| Crystal | Symmetry | System | Theory | Result |
|---|---|---|---|---|
| monoclinic CsRbSiTe3 | P2_1/c, #14 | - | r2SCAN+rVV10 | net spin moment 0.00 μ_B/atom |
| K2Ba5F12 | R-3m | - | r2SCAN+rVV10 | bulk modulus K 53 GPa |
| orthorhombic Mg6TiO8 | Cmcm, #63 | ion: Mg, by: vacancy, directions: 1 | a learned potential (on structures that it relaxed and DFT didn't) | Em(V_Mg) along the lowest-barrier path (MLIP) 0.87 eV |
| RbNbTe2 | P63/mmc | (11-20) surface | r2SCAN | valence band maximum below the vacuum level 3.31 eV |
| Y3Si2 | R-3 | compare: mixture | PBEsol | V_PBEsol 23.63 A^3/atom; formation energy calculated with the PBEsol functional -0.736 eV/atom |
| SrSO4 | Cmcm | (100) surface | r2SCAN | valence band maximum below the vacuum level 7.44 eV |
| hexagonal BaPt4Cu | P-6m2, #187 | (11-20) surface | r2SCAN | surface energy γ 1.49 J/m^2 |
| hexagonal Y2RhAs2 | P6_3/mmc, #194 | (11-28) surface | r2SCAN | surface energy γ 1.10 J/m^2 |
| orthorhombic Rb2Pd3S4 | Fmmm, #69 | - | HSE06 | calculated band gap Eg 2.20 eV |
| orthorhombic Fe2C7O7S2 | Pnma, #62 | neutral vacancy on the oxygen sublattice | r2SCAN+rVV10 | net moment change per monovacancy (ΔM_vac) 0.00 μ_B |
| orthorhombic Ga6Te5Se | Cmc2_1, #36 | - | r2SCAN+rVV10 | modulus of elasticity in shear 17 GPa; Young's modulus (Y) 42 GPa |
| orthorhombic Rh3In5GaTe | Fmm2, #42 | - | r2SCAN | bulk modulus K 103 GPa |